1. OsGaIn [No. 107]: PBEsol lowest zone-centre optic mode frequency (negative when imaginary) 122.9 cm⁻¹